DFT results

crystal; space group; case; theory; remark; result
Cr5Mo3; P4/mmm, No. 123; -; LDA; -; DOS within ~0.2 eV of EF 0.692 states/eV per atom
GeSe; I4/mmm; -; r²SCAN+rVV10; -; DOS within ~0.2 eV of EF 0.037 states/eV per atom
AlNb3N; Cmcm, No. 63; -; PBEsol; -; "DOS within ~0.2 eV of EF 0.580 states/eV per atom; polycrystalline shear modulus in the Voigt-Reuss-Hill approximation 94.64 GPa; Young's modulus (Voigt–Reuss–Hill average) 246.5 GPa; ν (Hill average) 0.302; vL (polycrystal) 6.733 km/s; S-wave velocity of the polycrystalline material 3.586 km/s"
Ir2PtPd; P4/mmm; -; PBEsol; -; "DOS within ~0.2 eV of EF 1.247 states/eV per atom; Fermi-surface average of vF 3.768 10⁵ m/s; polycrystalline shear modulus in the Voigt-Reuss-Hill approximation 139.7 GPa; Young's modulus (Voigt–Reuss–Hill average) 364.9 GPa; second-order elastic constant C11 486.8 GPa; second-order elastic constant C12 204.8 GPa"
Rh8V; I4/mmm, No. 139; -; HSE06; doubtful: the average over energy may be far from the value at the Fermi level itself, and can even change the other way; DOS within ~0.2 eV of EF 0.679 states/eV per atom
CsCl-type AlPd; -; +1% uniaxial deformation along [111]; HSE06; -; "DOS within ~0.2 eV of EF 0.259 states/eV per atom; Fermi-surface average of vF 12.71 10⁵ m/s; elastic strain energy 0.871 meV/atom; uniaxial tensile stress (negative in compression) 1.797 GPa"
SnAg4; C2/m, No. 12; biaxial ε∥ = +1.2%, (100) plane; optB88-vdW; doubtful; DOS within ~0.2 eV of EF 0.263 states/eV per atom
SnNbS3Se; Pm, No. 6; -; EV93; -; DOS within ~0.2 eV of EF 0.440 states/eV per atom